tetragonal Al2GaZr in I4/mmm, No. 139 (at 10 GPa) was studied in GGA-PBEsol, where its density of states within about 0.2 eV of the Fermi level equals 0.299 states/eV per atom and its mean Fermi velocity equals 6.715 10⁵ m/s.